Calculated properties

1. Cl1 O3 Rb1 Re1 (P2<sub>1</sub>/m, no. 11): hybrid DFT (HSE06) magnetization M 0.17 μB/atom
2. Lu5 Ti1 Zn6 (Immm, no. 71): DFT (r2SCAN) magnetization M 0.14 μB/atom
3. Co3 Mn1 Pd2 (C2/m, no. 12): r²SCAN+rVV10 magnetization M 1.73 μB/atom
4. F6 Ni1 Os1 (R-3, no. 148): hybrid DFT (HSE06) magnetization M 0.50 μB/atom
5. Co1 Fe3 Mn1 Ni1 (P4mm, no. 99), -1.6% biaxial strain in the (001) plane: optB86b-vdW magnetization M 1.76 μB/atom
6. Fe5Co2Pd (R3m): HISS magnetization M 2.39 μB/atom
7. Ir1 Mo1 Nb2 O8 (Imm2, no. 44): sX-LDA magnetization M 0.08 μB/atom
8. Al2 Co1 Fe1 (P4/mmm, no. 123): DFT (PBEsol) magnetization M 0.10 μB/atom
9. C1 Cr2 In1 (P6<sub>3</sub>/mmc, no. 194), on the lattice of V2InC: DFT (PBEsol) magnetization M 0.45 μB/atom
10. Au1 V1 (Pm-3m, no. 221): DFT-LDA magnetization M 0.93 μB/atom
11. K2OsBr6 (Fm-3m), +1% uniaxial strain along [111]: DFT (PBEsol) magnetization M 0.22 μB/atom
12. Cr5 Ir1 (P4/mmm, no. 123), -3% biaxial strain in the (100) plane: MS2 (remark: doubtful: the run may have ended in a false, metastable or unconverged electronic or spin state) magnetization M 0.46 μB/atom
13. Ag2 Cu1 Fe1 O8 P2 (P-4, no. 81), -1.5% uniaxial strain along [001]: hybrid DFT (HSE06) (remark: doubtful: it relaxed to a cell whose proportions differ from the given one's by over 8%) magnetization M 0.36 μB/atom
14. Cr1 Pt7 (I4/mmm, no. 139), -1.5% uniaxial strain along [001]: DFT (PBEsol) (remark: doubtful) magnetization M 0.30 μB/atom
15. Li1 S2 V1 (C2/m, no. 12): optB88-vdW magnetization M 0.00 μB/atom
16. Ca2 Co3 P1 (R-3m, no. 166): hybrid DFT (HSE06) magnetization M 0.42 μB/atom
17. Ge2 Mn1 Se4 (C2/m, no. 12), spins parallel: hybrid DFT (HSE06) magnetization M 0.50 μB/atom
18. Co1 Rh5 (P-3m1, no. 164), +1% biaxial strain in the (0001) plane: vdW-DF-cx magnetization M 0.31 μB/atom
19. Mn1 O8 Sn3 (R-3m, no. 166): hybrid DFT (HSE06) magnetization M 0.25 μB/atom
20. Co1 Cu1 Ti2 (P4/mmm, no. 123), on the lattice of Ti2CoAu: optB88-vdW magnetization M 0.27 μB/atom
21. Rb2MoBr5I (I4mm): DFT (r2SCAN) magnetization M 0.22 μB/atom
22. Fe5 Pt4 (I4/mmm, no. 139), spins alternating (001) planes: TM magnetization M 0.00 μB/atom
23. cubic perovskite TlNiF<sub>3</sub>: r²SCAN0 magnetization M 0.00 μB/atom; vs experiment: TlNiF3 (6H, P63/mmc): saturation moment per atom = 0.084 μB (77 K)
24. TaTi2 (Fd-3m): BLYP magnetization M 0.33 μB/atom
25. CuAl<sub>2</sub>O<sub>4</sub> spinel, -0.5% uniaxial strain along [001]: MVS magnetization M 0.14 μB/atom
26. Br1 Cr1 Se1 (C2/m, no. 12), spins parallel: rVV10 magnetization M 1.00 μB/atom
27. Al1 Co6 (R-3, no. 148): DFT (r2SCAN) magnetization M 1.57 μB/atom
28. C6 Mn23 (Fm-3m, no. 225), at 1.5 GPa: DFT (r2SCAN) (remark: doubtful) magnetization M 1.05 μB/atom
29. Al9 Co1 Ru1 W1 (R3, no. 146): SOGGA magnetization M 0.10 μB/atom
30. Au2 Ba1 Se4 V1 (I222, no. 23), spins alternating (001) planes: DFT (r2SCAN) magnetization M 0.00 μB/atom
31. Fe1 Mn1 Zn4 (Immm, no. 71), +1.12% shear strain between [100] and [001]: DFT (r2SCAN) magnetization M 1.03 μB/atom
32. Cr1 N1 Ti2 (P6<sub>3</sub>/mmc, no. 194): DFT (PBEsol) magnetization M 0.40 μB/atom